luzonite Ga0.75Al0.25As (P-43m, cubic), interstitial Pd atom, alloy with ordered site occupancies
functional: DD-RSH-CAM
r_min(Pd–Al), charge state q = +1: 2.54 angstrom
r_min(Pd–Al), charge state q = 0: 2.44 angstrom

zinc-blende AlP, interstitial Pd atom
functional: DFT (r2SCAN)
remark: this charge state isn't settled
r_min(Pd–Al), charge state q = +2: 2.53 angstrom